Calculated properties

Q: What does a mean-field microkinetic model on r2SCAN+rVV10//rev-vdW-DF2 (worse than guessing on published processes) give for thermal ALD of Rh on Rh(100) from Rh(MeCp)(chd), then O₂ (doses: 10 Pa for 2 s then 100 Pa for 10 s, with 5 s purges, chd: 1,3-cyclohexadiene) (remark: this model missed its lab check; the model has no sink for the precursor's carbon, so any that stays limits growth; no sign that the precursor is stable; saturation is unsure, as dense layers rebuild the surface)?
A: The maximum deposition temperature within the ALD window, scanned from 50 to 400 °C is 400 °C.